First-principles data

As measured, MgGeO3 (R-3) has a density of 4.97 g/cm³ (ilmenite) and a = 4.936, c = 13.76 Å (ilmenite, high-pressure form). According to PBE, ilmenite-type MgGeO3 has a D_calc of 4.764 g/cm³, a mean nearest-neighbor separation of 1.925 Å, a unit-cell parameter a of 5.013 Å, a lattice parameter c of 13.93 Å and a mean distance d_avg of the 3 nearest atoms from the Ge site of 1.896 Å.
In experiments on unstrained AgCl (face centered cubic, Fm-3m), the density is 5.56 g/cm³. At the PBE level, rocksalt AgCl ((110)-plane biaxial strain: -3%) shows a D_calc of 5.481 g/cm³, a mean nearest-neighbor separation of 2.719 Å, a d_min(Ag–first shell) of 2.719 Å, a d_max from Ag to its first coordination shell of 2.830 Å and a strain along the (110) plane normal of 4.795 %.
Measurements on AgInS2 (chalcopyrite, I-42d) find a density of 5 g/cm³ (X-ray). At the PBEsol level, AgInS2 in R3m shows a D_calc of 5.574 g/cm³, a mean nearest-neighbor separation of 2.499 Å, a unit-cell parameter a of 3.832 Å, a lattice parameter c of 20.16 Å and a d_min(Ag–any atom) of 2.394 Å.
According to PBEsol, NaAgClI in P4/mmm has a D_calc of 4.736 g/cm³, a mean nearest-neighbor separation of 2.891 Å, a unit-cell parameter a of 4.088 Å, a lattice parameter c of 6.151 Å and a mean distance d_avg of the 6 nearest atoms from the Ag site of 2.952 Å.
According to PBEsol, CdHgW2O8 in P2 has a D_calc of 8.763 g/cm³, a mean nearest-neighbor separation of 1.911 Å, a unit-cell parameter a of 5.084 Å, a unit-cell parameter b of 5.922 Å, a lattice parameter c of 5.091 Å and a ∠(a, c) of the conventional cell of 91.36 degrees.
According to PBE, Cd6SSe5 in C2/m has a D_calc of 6.556 g/cm³, a mean nearest-neighbor separation of 2.815 Å, a unit-cell parameter a of 6.990 Å, a unit-cell parameter b of 12.12 Å, a lattice parameter c of 6.989 Å and a ∠(a, c) of the conventional cell of 109.5 degrees.
At the PBEsol level, Mg4Zn3O7 in C2/m (C2/m-ordered, unlike-pair fraction 48%) shows a D_calc of 5.053 g/cm³, a mean nearest-neighbor separation of 2.105 Å, a unit-cell parameter a of 13.04 Å, a unit-cell parameter b of 3.000 Å, a lattice parameter c of 7.349 Å and a ∠(a, c) of the conventional cell of 112.1 degrees.
At the LDA level, BeGeP2 in R3m shows a D_calc of 3.517 g/cm³, a mean nearest-neighbor separation of 2.181 Å, a unit-cell parameter a of 3.641 Å, a lattice parameter c of 17.72 Å and a mean distance d_avg of the 4 nearest atoms from the P site of 2.239 Å.
At the PBEsol level, CaTl2Si2 in P4mm shows a D_calc of 5.900 g/cm³, a mean nearest-neighbor separation of 2.827 Å, a unit-cell parameter a of 4.476 Å, a lattice parameter c of 7.095 Å and a mean distance d_avg of the 10 nearest atoms from the Tl site of 3.084 Å.
According to PBE, Al3B5Ge in Amm2 has a D_calc of 3.641 g/cm³, a mean nearest-neighbor separation of 1.976 Å, a unit-cell parameter a of 3.572 Å, a unit-cell parameter b of 3.116 Å, a lattice parameter c of 17.02 Å and a mean distance d_avg of the 3 nearest atoms from the Ge site of 2.042 Å.
At the LDA level, Pt8In2Se in P4/mmm shows a D_calc of 17.72 g/cm³, a mean nearest-neighbor separation of 2.688 Å, a unit-cell parameter a of 3.960 Å, a lattice parameter c of 11.17 Å and a mean distance between the Pt site and its first-shell neighbors of 2.799 Å.
According to PBEsol, Al4Ga3N5As2 in R3m has a D_calc of 4.754 g/cm³, a mean nearest-neighbor separation of 2.053 Å, a unit-cell parameter a of 3.117 Å, a lattice parameter c of 66.87 Å and a mean distance d_avg of the 4 nearest atoms from the N site of 1.909 Å.
Experimentally, NiZn (Pm-3m) has a = 2.914 Å (β, CsCl (B2) type, high-temperature phase, near-equiatomic, not retained by quenching, X-ray diffraction). According to PBEsol, B2 NiZn has a D_calc of 8.954 g/cm³, a mean nearest-neighbor separation of 2.463 Å, a unit-cell parameter a of 2.844 Å and a d_min(Ni–any atom) of 2.463 Å.
According to PBE, YPdGa2 in Cmmm has a D_calc of 6.968 g/cm³, a mean nearest-neighbor separation of 2.665 Å, a unit-cell parameter a of 4.187 Å, a unit-cell parameter b of 18.30 Å, a lattice parameter c of 4.165 Å and a mean distance d_avg of the 14 nearest atoms from the Y site of 3.270 Å.
At the PBE level, CuSn5O6 in Cm shows a D_calc of 5.539 g/cm³, a mean nearest-neighbor separation of 2.129 Å, a unit-cell parameter a of 11.54 Å, a unit-cell parameter b of 5.446 Å, a lattice parameter c of 7.423 Å and a ∠(a, c) of the conventional cell of 104.5 degrees.
At the r2SCAN level, KAlF4 in I-4m2 shows a D_calc of 2.599 g/cm³, a mean nearest-neighbor separation of 1.866 Å, a unit-cell parameter a of 7.148 Å, a lattice parameter c of 3.554 Å and a mean distance d_avg of the 4 nearest atoms from the Al site of 1.692 Å.
According to r2SCAN, ordered Si0.875Ge0.125 in P-43m ((001)-plane biaxial strain: +1.2%) has a D_calc of 2.699 g/cm³, a mean nearest-neighbor separation of 2.374 Å, a d_min(Ge–first shell) of 2.403 Å, a d_max from Ge to its first coordination shell of 2.403 Å and a strain along the (001) plane normal of -0.877 %.
As measured, Rb3BiCl6 (phase not stated) has a density of 3.24 g/cm³ (298 K, pycnometry). At the r2SCAN level, Rb3BiCl6 in Fm-3m shows a D_calc of 2.953 g/cm³, a mean nearest-neighbor separation of 3.007 Å, a unit-cell parameter a of 11.51 Å and a mean distance between the Rb site and its first-shell neighbors of 3.871 Å.
At the r2SCAN level, CaCo2Si4O12 in C2 shows a D_calc of 3.619 g/cm³, a mean nearest-neighbor separation of 1.690 Å, a unit-cell parameter a of 9.632 Å, a unit-cell parameter b of 8.736 Å, a lattice parameter c of 5.266 Å and a ∠(a, c) of the conventional cell of 106.8 degrees.
At the PBEsol level, CoFeNi2 in Pmmm (remark: not the ground state) shows a D_calc of 9.246 g/cm³, a mean nearest-neighbor separation of 2.437 Å, a unit-cell parameter a of 2.443 Å, a unit-cell parameter b of 3.488 Å, a lattice parameter c of 4.894 Å and a mean distance d_avg of the 12 nearest atoms from the Co site of 2.449 Å.
Experiment gives MoP (hexagonal, P-6m2) a density of 7.34 g/cm³ (298 K). At the PBEsol level, MoP in P6_3/mmc (starting from the P63mc structure) shows a D_calc of 7.456 g/cm³, a mean nearest-neighbor separation of 2.441 Å, a unit-cell parameter a of 3.194 Å, a lattice parameter c of 6.398 Å and a d_min(Mo–any atom) of 2.441 Å.
According to r2SCAN, orthorhombic CsSnBr3 in Pnma has a D_calc of 4.364 g/cm³, a mean nearest-neighbor separation of 3.022 Å, a unit-cell parameter a of 9.661 Å, a unit-cell parameter b of 4.508 Å, a lattice parameter c of 17.17 Å and a mean distance d_avg of the 6 nearest atoms from the Sn site of 3.068 Å.
According to rVV10, Ca2TiSnO6 in P4mm has a D_calc of 4.172 g/cm³, a mean nearest-neighbor separation of 2.028 Å, a unit-cell parameter a of 3.812 Å, a lattice parameter c of 9.387 Å and a mean distance d_avg of the 8 nearest atoms from the Ca site of 2.595 Å.
According to PBE, TaSi3C2Ge2 in Cm has a D_calc of 6.140 g/cm³, a mean nearest-neighbor separation of 2.056 Å, a unit-cell parameter a of 15.99 Å, a unit-cell parameter b of 3.001 Å, a lattice parameter c of 5.163 Å and a ∠(a, c) of the conventional cell of 108.5 degrees.
According to PBE, Ba2MnNiO6 in P4/mmm has a D_calc of 6.464 g/cm³, a mean nearest-neighbor separation of 2.102 Å, a unit-cell parameter a of 3.918 Å, a lattice parameter c of 8.103 Å and a mean distance d_avg of the 6 nearest atoms from the Ni site of 2.025 Å.
According to PBEsol, Sn3Se2Te in Immm has a D_calc of 6.361 g/cm³, a mean nearest-neighbor separation of 2.987 Å, a unit-cell parameter a of 4.286 Å, a unit-cell parameter b of 6.086 Å, a lattice parameter c of 12.85 Å and a mean distance d_avg of the 6 nearest atoms from the Sn site of 3.035 Å.
At the PBE level, Pb3SnF10 in Pmmm shows a D_calc of 7.587 g/cm³, a mean nearest-neighbor separation of 2.354 Å, a unit-cell parameter a of 3.864 Å, a unit-cell parameter b of 6.901 Å, a lattice parameter c of 7.637 Å and a mean distance d_avg of the 4 nearest atoms from the Sn site of 2.058 Å.
According to PBEsol, ordered In0.25Ga0.75N in Amm2 has a D_calc of 6.380 g/cm³, a mean nearest-neighbor separation of 1.968 Å, a unit-cell parameter a of 3.261 Å, a unit-cell parameter b of 6.543 Å, a lattice parameter c of 9.270 Å and a mean distance d_avg of the 4 nearest atoms from the N site of 2.004 Å.
At the PBEsol level, NaAlTe2 in P3m1 shows a D_calc of 3.693 g/cm³, a mean nearest-neighbor separation of 2.651 Å, a unit-cell parameter a of 4.388 Å, a lattice parameter c of 8.230 Å and a mean distance d_avg of the 4 nearest atoms from the Na site of 2.983 Å.
As measured, Rb2S (Fm-3m) has a density of 2.912 g/cm³ (C1) and a = 7.65 Å (antifluorite). According to PBE, cubic Rb2S has a D_calc of 2.801 g/cm³, a mean nearest-neighbor separation of 3.393 Å, a unit-cell parameter a of 7.837 Å and a mean distance d_avg of the 4 nearest atoms from the Rb site of 3.393 Å.
When SrPbO3 (perovskite, Pnma) is measured, the density is 7.828 g/cm³ (from unit-cell volume). At the PBE level, SrPbO3 in Imma shows a D_calc of 7.349 g/cm³, a mean nearest-neighbor separation of 2.265 Å, a unit-cell parameter a of 6.011 Å, a unit-cell parameter b of 8.524 Å, a lattice parameter c of 6.048 Å and a d_min(Pb–any atom) of 2.199 Å.
In the lab, Ni (Fm-3m) shows a density of 8.9 g/cm³ (fibre) and a = 3.52 Å. According to PBE, Ni in Fm-3m has a D_calc of 8.949 g/cm³, a mean nearest-neighbor separation of 2.488 Å, a unit-cell parameter a of 3.519 Å and a mean distance d_avg of the 12 nearest atoms from the Ni site of 2.488 Å.